TiNb3C4 (space group Cmmm)
functional: r2SCAN meta-GGA
bare intraband plasma frequency ħω_p: 6.43 eV
minimum unscreened plasma energy over polarizations: 6.37 eV
energy of the lowest plasmon mode: 23.44 eV
percentage of solar radiation absorbed by an opaque slab: 43 %
luminous transmittance of a 10 nm thick film: 42 %
bandwidth of hyperbolic dispersion: 0.00 eV

V6RhCu (space group Pm-3)
functional: r2SCAN meta-GGA
mean net atomic charge of V from Bader analysis: 0.56 e
mean net atomic charge of Rh from Bader analysis: -2.05 e
mean net atomic charge of Cu from Bader analysis: -1.28 e

C22H32MnN12O10 (space group P-1)
functional: r²SCAN+rVV10
heat of formation: -0.38 eV/atom

C8H7NO3 (space group Pc)
functional: r²SCAN+rVV10 shifted to the HSE06 gap
refractive index for 589 nm light polarised parallel to the b-axis: 1.64
principal refractive index at 589 nm (axis inclined 30° to c): 1.84
index of refraction at 30° to the a-axis for a wavelength of 589 nm: 2.18

ordered K0.5Li0.5FeP (space group P4mm)
functional: r2SCAN meta-GGA
net magnetization: 0.00 μB per atom

Na6Mn2V4O15 (space group P2/c)
functional: HSE06 hybrid DFT
largest magnitude of the magnetisation integrated over one Mn-centred atomic sphere: 4.19 μB

ScMgPt5Si2 (space group P4/mmm)
functional: r2SCAN meta-GGA
Sc 3d orbital occupancy per atom: 1.7
occupied Sc 3d band center relative to the Fermi level: -2.86 eV
Pt 5d orbital occupancy per atom: 9.1
occupied Pt 5d band center relative to the Fermi level: -3.76 eV
Si 3p orbital occupancy per atom: 3.0
occupied Si 3p band center relative to the Fermi level: -4.75 eV

Bi2Cu3O8 (space group P21/c)
functional: r2SCAN meta-GGA
elastic constant C46: -1.8 GPa

C7H11MnN5O7 (space group P-1)
functional: HSE06 hybrid DFT
calculated electronic band gap: 3.83 eV

PtZn2Ge (space group P63/mmc)
functional: r2SCAN meta-GGA
N(EF) including spin-orbit coupling: 0.19 per eV per atom

Ra2Sn (space group Fm-3m)
functional: r2SCAN meta-GGA
Sn 5s orbital occupancy per atom: 1.8
centroid of the occupied Sn 5s PDOS (E_VBM = 0): -6.16 eV
Sn 5p orbital occupancy per atom: 4.4
centroid of the occupied Sn 5p PDOS (E_VBM = 0): -0.82 eV

MnPdRhSe4 (space group Cm)
functional: r2SCAN meta-GGA
V/N: 19.9 Å³/atom

Ge2O3 (space group R-3)
functional: r²SCAN+rVV10 shifted to the HSE06 gap
photon energy at which the direct absorption coefficient reaches 1 μm⁻¹: 4.61 eV
calculated absorption onset relative to the band gap: 0.72 eV
photon energy at which the direct absorption coefficient reaches 10 μm⁻¹: 4.65 eV
direct contribution to the absorption coefficient at 589 nm: 0.00 per μm
maximum theoretical PV efficiency for a 0.5-micrometer-thick absorber (direct absorption only): 0.0 %

LiBaCeSe3 (space group Cmcm)
functional: HSE06 hybrid DFT
calculated min. direct gap: 2.65 eV

MnCr2TiO6 (space group R3)
functional: HSE06 hybrid DFT
calculated electronic band gap: 3.11 eV

weberite-type Na2Te2O7
functional: r2SCAN meta-GGA
Te 5s orbital occupancy per atom: 0.7
centroid of the occupied Te 5s PDOS (E_VBM = 0): -9.89 eV
Te 5p orbital occupancy per atom: 1.3
centroid of the occupied Te 5p PDOS (E_VBM = 0): -6.02 eV
O 2p orbital occupancy per atom: 5.0
centroid of the occupied O 2p PDOS (E_VBM = 0): -2.62 eV

CaAl11 (space group I41/amd)
functional: r2SCAN meta-GGA
reflectance (λ = 450 nm): 84 %
reflectance (λ = 550 nm): 85 %
reflectance (λ = 633 nm): 86 %
reflectance (λ = 650 nm): 86 %

Ba2GaNbO6 (space group Fm-3m)
functional: r2SCAN meta-GGA
energy separation between the two highest valence bands: 0.00 eV

Yb(CH3ON)2(HCO2)3 (space group C2)
functional: r2SCAN meta-GGA
Yb 4f orbital occupancy per atom: 13
centroid of the occupied Yb 4f PDOS (E_VBM = 0): -1.33 eV
C 2p orbital occupancy per atom: 2.0
centroid of the occupied C 2p PDOS (E_VBM = 0): -5.75 eV
O 2p orbital occupancy per atom: 4.7
centroid of the occupied O 2p PDOS (E_VBM = 0): -2.92 eV

Cs8Sb2Se (space group Immm)
functional: r²SCAN+rVV10 shifted to the HSE06 gap
RI at 589 nm (along a): 2.96
refractive index for 589 nm light polarised parallel to the b-axis: 2.88
c-axis refractive index at 589 nm: 3.88

Ca2WN3 (space group P-1)
functional: r2SCAN meta-GGA
K0: 92 GPa

Ta2RuRh (space group C2/m)
functional: r2SCAN meta-GGA
⟨ε2^inter⟩ (800–2500 nm): 48

ordered Sn0.5Ge0.5O2 (space group I41md)
functional: r2SCAN meta-GGA
elastic constant C11: 433 GPa
elastic constant C12: 5.6 GPa
elastic constant C13: 159 GPa
elastic constant C33: 512 GPa
elastic constant C44: 116 GPa
elastic constant C66: 38.7 GPa

GeCl2 (space group C2/c)
functional: r²SCAN+rVV10
Ge 4s orbital occupancy per atom: 1.9
centroid of the occupied Ge 4s PDOS (E_VBM = 0): -5.79 eV
Ge 4p orbital occupancy per atom: 1.6
Cl 3p orbital occupancy per atom: 5.3
centroid of the occupied Cl 3p PDOS (E_VBM = 0): -2.70 eV

Na3Dy2TmTe6 (space group C2/m)
functional: r²SCAN+rVV10
electron band mass: 0.45 mₑ

Fe2Pt (space group C2/m)
functional: r2SCAN meta-GGA
mean net atomic charge of Fe from Bader analysis: 0.53 e
mean net atomic charge of Pt from Bader analysis: -1.05 e

Ir11Zn6B6 (space group Pmmm)
functional: r2SCAN meta-GGA
bare intraband plasma frequency ħω_p: 3.06 eV
minimum unscreened plasma energy over polarizations: 2.53 eV
energy of the lowest plasmon mode: 23.94 eV
percentage of solar radiation absorbed by an opaque slab: 49 %
luminous transmittance of a 10 nm thick film: 26 %
bandwidth of hyperbolic dispersion: 0.00 eV

Mg8Ir2Bi3 (space group Cmmm)
functional: r2SCAN meta-GGA
real part of the dielectric constant at a wavelength of 633 nm: -4.6
ε″(633 nm): 19

NiPt2Te4 (space group C2/m)
functional: HSE06 hybrid DFT
calculated electronic band gap: 0.00 eV

K2ZrAs2O6 (space group P-3m1)
functional: r²SCAN shifted to the HSE06 gap
RI at 589 nm (polarization ⊥ c): 1.88
c-axis refractive index at 589 nm: 1.76

CaYPdGa (space group F-43m)
functional: r2SCAN meta-GGA
Drude plasma energy ħΩ_p: 5.67 eV
root-mean-square Fermi velocity: 7.00 ×10⁵ m/s
ρλ: 11.1 ×10⁻¹⁶ Ω m²

K3Fe2Se4 (space group Pnma)
functional: r²SCAN+rVV10
effective mass of holes in the b direction: 15 mₑ
c-axis hole effective mass: 17 mₑ
hole effective mass along [100]: 19 mₑ